Computed values

With SOGGA, we obtain for S7 Sn8 Te1 (space group #8) a calculated band gap of 0.55 eV.